Cd4SSe2Te (Cm), -2% strain applied along the [010] axis | PET-MAD-S 1.6 (machine-learned potential) | volume: 29.2 Å³ per atom
AlInNa2O12Si4 (C2), +2.4% biaxial strain in (001), no Poisson relaxation | mBJ | mean electron effective mass: 0.55 electron masses